monoclinic Nb₁₂WO₃₃ | r²SCAN | shear modulus: 68.3 GPa | Young's modulus: 181 GPa | Poisson ratio: 0.32 | density: 4.75 g/cm³ | hydrostatic bulk modulus: 170 GPa | universal anisotropy index: 1.0
Ti8V2Fe (C2/m) | r²SCAN | shear modulus: 44.9 GPa | Young's modulus: 118 GPa | Poisson ratio: 0.31 | density: 4.99 g/cm³ | hydrostatic bulk modulus: 106 GPa | universal anisotropy index: 0.42
Co-Bi compound CoBi₃ (P2₁/c, No. 14) | r2SCAN+rVV10 | shear modulus: 10.1 GPa | Young's modulus: 27.4 GPa | Poisson ratio: 0.35 | density: 10.8 g/cm³ | hydrostatic bulk modulus: 25.0 GPa | universal anisotropy index: 6.3
copper(II) phosphate (P-1, No. 2) | r²SCAN | shear modulus: 48.0 GPa | Young's modulus: 119 GPa | Poisson ratio: 0.24 | density: 4.44 g/cm³ | hydrostatic bulk modulus: 60.3 GPa | universal anisotropy index: 2.7
Ba-Mg-Pt-Zn compound BaMg₂PtZn (I4mm, No. 107) | r²SCAN | shear modulus: 18.9 GPa | Young's modulus: 50.0 GPa | Poisson ratio: 0.32 | density: 6.11 g/cm³ | hydrostatic bulk modulus: 45.8 GPa | universal anisotropy index: 0.12
layered double perovskite La₂CuSnO₆ | r²SCAN | shear modulus: 63.6 GPa | Young's modulus: 167 GPa | Poisson ratio: 0.31 | density: 7.07 g/cm³ | hydrostatic bulk modulus: 147 GPa | universal anisotropy index: 0.36
α-thorium disilicide | r²SCAN | shear modulus: 45.0 GPa | Young's modulus: 119 GPa | Poisson ratio: 0.32 | density: 7.77 g/cm³ | hydrostatic bulk modulus: 111 GPa | universal anisotropy index: 0.41; vs measured: density 7.96 g/cm³ (α)
YAg2Ge2 (I4/mmm) | r²SCAN | shear modulus: 41.8 GPa | Young's modulus: 109 GPa | Poisson ratio: 0.30 | density: 7.62 g/cm³ | hydrostatic bulk modulus: 92.7 GPa | universal anisotropy index: 0.08